According to r2SCAN+U, Ba6PuO8 [Fm-3m, #225] has a formation energy of -3.00 eV per atom.